We ran AM05 on In3Ag5S4 (space group Cm) (remark: doubtful: it includes the strain energy of another functional's geometry) and found that its ΔH_f is 0.0 eV/atom.
When a free-standing 2D crystal of ordered Sn0.5Ge0.5O2 (+1.6% uniaxial strain along a shortest lattice vector, other dimensions held) is calculated with PBEsol, the ionization potential (IP) is 8.4 eV.
When V2WMoSe8 (space group P-6m2) (on the lattice of V2WMoS8) is calculated with PBE, the net spin moment is 0.1 μ_B/atom.
When SbGaSe2Te (space group R3m) is calculated with PBE+D3(BJ), the volume is 25 Å3/atom.
When SrPbTi2O6 (space group Pmm2) is calculated with SevenNet-0 (machine-learned potential) (remark: doubtful: it relaxed to a cell whose proportions differ from the given one's by over 8%), the B_0 is 55 GPa.
When a free-standing 2D crystal of MgI2 is calculated with PBEsol, the lowest optical phonon frequency at Γ (imaginary shown as negative) is 62.82 cm⁻¹.
When Mn2NiSn (space group Ama2) is calculated with PBE, the theoretical bandgap is 0.0 eV.
We ran rev-vdW-DF2 on NbW2Mo3S6Se6 (space group P-62m) (+3% uniaxial strain along [0001]) (remark: doubtful) and found that its electronic DOS in a window of about ±0.4 eV centered on the Fermi energy is 0.207 states/eV per atom.